According to r2SCAN with semicore states, an O atom (bonded to 2 In and 1 Ga at 1.91 to 2.10 Å) in amorphous oxide with a metal composition of In:Ga:Zn = 1:2:1 (defect-free, quenched sample 2) (remark: such values missed their lab check; a learned potential made the glass) has a ¹⁷O quadrupolar coupling constant C_Q of 4.97 MHz. According to HSE06 on r2SCAN geometries, an O atom (bonded to 2 Ga and 1 Zn; 2.69 Å from the defect) at an O vacancy holding one H (charge +1; as H on metal; the missing O was bonded to 1 In, 1 Ga and 1 Zn; nearest metals Zn at 1.8 Å, In at 2.2 Å, Ga at 2.7 Å, Zn at 3.3 Å and Zn at 3.7 Å) in amorphous In-Ga-Zn oxide (In:Ga:Zn = 1:3:2) (remark: such values missed their lab check; a learned potential made the glass) has a ¹⁷O quadrupolar coupling constant C_Q of 6.07 MHz. At the HSE06 on r2SCAN geometries level, an O atom (bonded to 2 In, 1 Ga and 1 Zn; 2.32 Å from the defect) at an O vacancy (charge +2; the missing O was bonded to 1 In, 1 Ga and 2 Zn; nearest metals Ga at 1.9 Å, In at 2.1 Å, Zn at 2.5 Å, Zn at 2.5 Å and In at 3.7 Å) in InGaZnO4 quenched into the amorphous state at 3 K ps⁻¹ (remark: such values missed their lab check; a learned potential made the glass; the sign means little, as η is near 1) shows a ¹⁷O quadrupolar coupling constant C_Q of 3.16 MHz. At the HSE06 on r2SCAN geometries level, an O atom (bonded to 3 In; 3.37 Å from the defect) at an O vacancy (charge 0; the missing O was bonded to 3 In and 1 Ga; nearest metals Ga at 1.8 Å, In at 2.0 Å, In at 2.4 Å, In at 2.5 Å and Ga at 3.5 Å) in amorphous oxide with a metal composition of In:Ga:Zn = 2:1:2 (remark: such values missed their lab check; a learned potential made the glass) shows a ¹⁷O quadrupolar coupling constant C_Q of 6.05 MHz.